Calculated properties

purple plague (gold dialuminide) in Fm-3m, No. 225 / SOGGA (remark: without LO-TO splitting) / highest optical phonon frequency at Γ: 272 cm⁻¹